DFT results

Compound  Space group  Functional  Result
ZnInPS  R3m  HSE06+SOC  intrinsic carrier concentration at 900 K 7.7e+14 cm^-3
Y2MgTe4  C2/m  HSE06+SOC  intrinsic carrier concentration at 600 K 3.3e+14 cm^-3; intrinsic carrier concentration at 900 K 4.3e+16 cm^-3